With rev-vdW-DF2//r2SCAN+rVV10, we obtain for the ligand transfer F* + SiCl3(CH3) → Cl* + SiFCl2(CH3), which hands Cl to a top Al atom (originally bonded to 5 F) on 5-coordinate surface site on α-AlF$_3$(01$\bar{1}$2) (surface unit cell of 1.92 nm²) (remark: not checked against measurements; the ligand ends on another atom) a ΔE$_{reaction}$, most strongly bound state found to noninteracting products of 1.16 eV.
With RPBE//rev-vdW-DF2, we obtain for the reaction Al(CH3CH(CH2)CH3)3* + CuI* → Al(CH3CH(CH2)CH3)3I* + Cu* on Al/Cu-terminated θ-CuAl2(101) (remark: this method puts whole depositions too far uphill) a ΔE of reaction with adsorbates at infinite separation of -0.03 eV.
With HSE06-D3(BJ)//r2SCAN+rVV10, we obtain for the reaction O-H* + O-SiH2(NEt2)* → (O)2SiH2* + HNEt2 (later ligand exchange; following O-H* + SiH2(NEt2)2 → O-SiH2(NEt2)* + HNEt2; the grafted Si is bonded to one O of the surface) on α-Al$_2$O$_3$(0001), hydroxylated, 15.3 bridging OH groups/nm² (surface cell area 1.37 nm²) (remark: not checked against measurements) an energy change of reaction to the separated products at the most favorable site identified of 0.47 eV.
Calculations on the reaction Al(CH3)(Cp)* → Al(CH3)* + (Cp)* on Al-terminated NiAl(100) with optB88-vdW//rev-vdW-DF2 (remark: this method puts whole depositions too far uphill; an adsorbate's ring lies on the surface, and has nearly left its metal) yield a ΔE of reaction with adsorbates at infinite separation of -1.08 eV.
With r2SCAN+rVV10, we obtain for the reaction OH* + AcOH → OAc* + H2O (surface group's replacement) on hydroxylated bixbyite In2O3(111), with 3.4 bridging OH per nm² (1.78 nm² cell) (remark: not checked against measurements; the product isn't quite the equation's) an energy of reaction between isolated reactants and isolated products of -0.84 eV, an E$_{rxn}$ with the gaseous product still adsorbed, relative to the separated reactants of -1.65 eV and an E$_{des}$ of the gaseous product of 0.81 eV.
With PBE0-D3(BJ) on r2SCAN+rVV10 geometries, we obtain for the reaction Si-O + H2S → Si-SH + H-O of one molecule with one Si-O bond in Si$_{28}$B$_6$P$_4$O$_{75}$ glass (a borophosphosilicate with Si, B and P in the atomic proportions 14:3:2) (for cleavage of one 1.6 Å bond chosen for its low final-state energy, with attack on Si bound to 4 O and the leaving-group O joining 1 B and 1 Si at 140°) (remark: the same calculation in r2SCAN+rVV10 missed its lab check on reaction energies; the glass is a bond-switching model) a ΔE$_{rxn}$ (vs. free molecule + empty glass, negative = favourable) of 0.02 eV.
With rev-vdW-DF2//r2SCAN+rVV10, we obtain for the reaction SiH2CH3* + H* → SiH2* + CH4(g) (elimination from an adsorbed fragment; the group's CH3 leaves with the other site's H) at two neighbouring rebonded atoms at a step's foot (Si-SiH2CH3 and Si-H) on 2×1-reconstructed Si(001) with rebonded SB steps, otherwise H-terminated (surface cell area 4.73 nm²) (remark: not checked against measurements; other bonds change too; the path's product lies well above the lowest) a ΔE to the non-interacting products (reaction energy) of 1.30 eV, a ΔE$_{rxn}$ (adsorbed products, before desorption) of 1.16 eV and an E$_{des}$ of the gaseous product of 0.15 eV.
Calculations on the surface reaction Rh(CH$_2$CHCH$_2$)$_2$_ads → Rh(CH$_2$CHCH$_2$)_ads + CH$_2$CHCH$_2$_ads over Rh(100) with r2SCAN+rVV10//rev-vdW-DF2 (remark: this method puts whole depositions too far uphill) yield a ΔE of reaction with adsorbates at infinite separation of -0.03 eV.